First-principles data

Calculations on Ni at the (11-22)[1-100] symmetric tilt grain boundary in hcp Ru (1.06 solute atoms per nm²) with RPBE (remark: the same calculation in r2SCAN missed its lab check) yield a most negative segregation energy among the sites, from the most stable site in bulk Ru (negative = attractive) of -0.16 eV.